Relaxed structures from a DFT study of these cases:
- solid Cr(C10H14O)(CO)3 (C10H14O has SMILES CCOCCc1ccccc1); molecular crystal
- gaseous Cr(C10H14O)(CO)3 (C10H14O has SMILES CCOCCc1ccccc1)

They can include metastable forms, forms that only their symmetry keeps from distorting, and reference structures, such as a clean host or a free molecule. Many lattices were held, and may come from another functional.

The crystal (Cr(C10H14O)(CO)3), relaxed in rev-vdW-DF2 with the lattice free:
{"group": "P2_1/c", "cell": {"a": 9.336, "b": 17.888, "c": 7.401, "beta": 90.32}, "sites": [["C", "4e", 0.1138, 0.6502, 0.835], ["C", "4e", 0.117, 0.6677, 0.635], ["C", "4e", 0.1385, 0.5324, 0.2578], ["C", "4e", 0.1397, 0.6092, 0.3471], ["C", "4e", 0.2477, 0.2035, 0.6941], ["C", "4e", 0.2526, 0.0925, 0.4781], ["C", "4e", 0.2555, 0.0737, 0.9323], ["C", "4e", 0.2672, 0.014, 0.8085], ["C", "4e", 0.377, 0.1179, 0.9783], ["C", "4e", 0.4043, 0.5013, 0.2319], ["C", "4e", 0.4751, 0.542, 0.7215], ["C", "4e", 0.4777, 0.1698, 0.5369], ["C", "4e", 0.4887, 0.6022, 0.5976], ["Cr", "4e", 0.3532, 0.1182, 0.6792], ["H", "4e", 0.0169, 0.6956, 0.5909], ["H", "4e", 0.0256, 0.6115, 0.8656], ["H", "4e", 0.0398, 0.5028, 0.2968], ["H", "4e", 0.0459, 0.6418, 0.2993], ["H", "4e", 0.0974, 0.7016, 0.9134], ["H", "4e", 0.1345, 0.5407, 0.1103], ["H", "4e", 0.151, 0.0869, 0.9894], ["H", "4e", 0.2072, 0.7058, 0.6027], ["H", "4e", 0.2155, 0.6248, 0.8792], ["H", "4e", 0.2379, 0.641, 0.3111], ["H", "4e", 0.3646, 0.1649, 0.0705], ["H", "4e", 0.371, 0.5298, 0.781], ["H", "4e", 0.3965, 0.6371, 0.5658], ["H", "4e", 0.4154, 0.5466, 0.1337], ["O", "4e", 0.1331, 0.5986, 0.5385], ["O", "4e", 0.1797, 0.2412, 0.2032], ["O", "4e", 0.1861, 0.0731, 0.3509], ["O", "4e", 0.4445, 0.7034, 0.0578]]}

A free molecule (13 C, 1 Cr, 14 H and 4 O atoms), relaxed in rev-vdW-DF2:
32
pbc="F F F"
H -3.966 -2.125 -1.528
H -3.06 -1.133 -2.703
H -3.606 -2.772 -3.151
H -2.058 -3.772 -1.444
H -1.149 -2.774 -2.619
H -0.334 -3.379 0.233
H 0.563 -2.427 -0.993
H -0.582 -1.318 1.645
H 1.114 -1.781 1.391
H 1.272 3.544 -1.179
H 3.096 1.821 -1.018
H -1.023 2.994 -0.346
H 2.614 -0.426 -0.053
H -1.509 0.727 0.608
O -0.614 3.321 3.177
O 3.372 3.827 1.917
O 2.14 0.156 3.589
C 0.101 2.748 2.448
C 2.524 3.054 1.683
C 1.777 0.829 2.701
O -1.44 -1.909 -0.749
C -3.213 -2.156 -2.329
C -1.913 -2.736 -1.815
C -0.212 -2.365 -0.199
C 0.217 -1.384 0.889
C 1.051 2.548 -0.798
C 2.082 1.572 -0.705
C -0.239 2.236 -0.327
C 1.808 0.302 -0.162
C -0.515 0.953 0.221
C 0.503 -0.02 0.321
Cr 1.202 1.846 1.294

A free molecule (13 C, 1 Cr, 14 H and 4 O atoms), relaxed in rev-vdW-DF2:
32
pbc="F F F"
H 0.671 2.593 -2.505
H 2.211 3.338 -1.98
H 2.077 2.601 -3.6
H 1.752 0.338 -2.549
H 3.317 1.061 -2.062
H 1.7 -0.976 -0.615
H 3.243 -0.292 -0.007
H 1.998 -1.094 1.889
H 2.035 0.677 1.952
H -3.822 -0.12 1.95
H -2.479 -2.018 2.905
H -2.664 1.748 0.749
H -0.006 -2.062 2.591
H -0.173 1.683 0.448
O 0.013 -3.425 -0.593
O -1.066 0.158 -2.486
O -4.018 -2.296 -0.769
C -0.593 -2.475 -0.269
C -1.249 -0.296 -1.421
C -3.041 -1.787 -0.372
O 1.821 1.102 -0.615
C 1.767 2.508 -2.549
C 2.216 1.174 -1.991
C 2.142 -0.151 -0.023
C 1.609 -0.183 1.405
C -2.735 -0.114 1.867
C -1.979 -1.186 2.409
C -2.084 0.94 1.194
C -0.579 -1.208 2.226
C -0.674 0.904 1.023
C 0.106 -0.156 1.549
Cr -1.517 -0.986 0.252

A free molecule (13 C, 1 Cr, 14 H and 4 O atoms), relaxed in rev-vdW-DF2:
32
pbc="F F F"
H -2.771 -1.8 1.531
H -2.106 -3.411 1.938
H -2.797 -2.376 3.217
H -0.959 -0.694 2.852
H -0.295 -2.294 3.312
H 1.032 -0.123 1.782
H 1.796 -1.709 2.125
H 2.859 -0.785 0.172
H 1.893 -2.186 -0.324
H -0.589 1.915 -3.786
H 1.792 2.371 -3.12
H -1.853 0.05 -2.693
H 2.86 1.004 -1.329
H -0.757 -1.317 -0.895
O 1.559 2.735 1.407
O -2.287 1.08 1.047
O -1.117 4.345 -1.351
C 0.933 2.29 0.521
C -1.407 1.29 0.302
C -0.696 3.27 -1.157
O -0.114 -1.792 1.3
C -2.212 -2.373 2.286
C -0.855 -1.747 2.525
C 1.155 -1.158 1.406
C 1.826 -1.144 0.037
C -0.099 1.282 -3.045
C 1.247 1.54 -2.672
C -0.81 0.231 -2.433
C 1.845 0.766 -1.656
C -0.191 -0.544 -1.415
C 1.148 -0.304 -1.019
Cr -0.031 1.589 -0.865
